Computed values

crystal & symmetry & system & theory & remark & result \\
\hline
cubic RhSi & P2$_{1}$3, cubic & - & GGA-PBEsol & not checked against measurements & squared Drude plasma energy 1.97 eV² \\
rutile SnO2 & - & stress-free, space group P42/mnm, the ideal rutile cell's axes a ≤ b & r²SCAN+rVV10 & not checked against measurements; from finite fields, so perhaps 2-3% low & optical relative permittivity parallel to a 3.21; optical dielectric constant along the b axis 3.21; high-frequency relative permittivity parallel to the c axis 3.59 \\